hcp Hf in P6_3/mmc, at p = 6 GPa; GGA-PBE (remark: without LO-TO splitting); ω_max(Γ) 117 cm-1